DFT-PBEsol run on La diffusion in fcc Rh (bulk) (remark: the same calculation in r2SCAN missed its lab check) finished: Q = E_f + Em (E_f = 0 if no defect must form) = 3.06 eV
G0W0@r²SCAN + r²SCAN relaxation energies run on MgSe8Zn7 (F-43m), Pb at the Zn position, atomically ordered alloy, substitution at the 4b Wyckoff site, 4 neighbouring Se atoms, average site–Se distance 2.47 Å (remark: spin-orbit coupling matters here, and is left out; the host's gap may be too narrow; not converged with the cell's size; not checked against measurements) finished: (+/2+) defect level above the top of the valence band = 0.54 eV, (0/+) defect level above the top of the valence band = 1.13 eV